GGA-PBE predicts that CdZnS2 (space group P3m1) has a lattice constant a of 4.008 Å and a cell length c of 13.26 Å.
LDA predicts that B4SbAs3 (space group P-43m) has an elastic Debye temperature θD of 622.1 K.
PBE+D3(BJ) gives a 2D sheet of In2SSe2 (space group Cm, No. 8) (1-layer) an average nearest-neighbor distance of 2.590 Å, a separation of the outermost nuclei along the surface normal of 6.486 Å, a lattice constant a of 3.878 Å and a b of 6.887 Å.
GGA-PBE predicts that a neutral Zn vacancy in PtZn2 (space group Fm-3m) (24-atom cell) has a N(E) within ~0.4 eV of EF of 0.296 states/eV per atom.